Formula; Case; Theory; Remark; Result
gaseous MnF4; name: manganese tetrafluoride; ωB97M-V//ωB97X-D3(BJ); -; "Mn 3d share of the extra electron's orbital in the relaxed anion 53 %; F 2p share of the extra electron's orbital in the relaxed anion 45 %; root-mean-square radius of the extra electron's orbital in the relaxed anion 1.4 Å"
gaseous Mn(MeCp)(CO)3; name: tricarbonyl(methylcyclopentadienyl)manganese; ωB97M-V//ωB97X-D3(BJ); "a structure keeps a stray imaginary mode; the ion is at best metastable"; "Mn 3d share of the extra electron's orbital in the relaxed anion 55 %; C 2p share of the extra electron's orbital in the relaxed anion 27 %; C 2s share of the extra electron's orbital in the relaxed anion 9 %; O 2p share of the extra electron's orbital in the relaxed anion 5 %; share of the extra electron's orbital in the relaxed anion that lies outside the free atoms' occupied shells 5 %; root-mean-square radius of the extra electron's orbital in the relaxed anion 1.8 Å"